First-principles data

Crystal  Symmetry  Method  Remark  Formation energy from the elements [eV atom⁻¹]
B4N3P  P-6m2  r²SCAN+D3(BJ)  doubtful  -0.36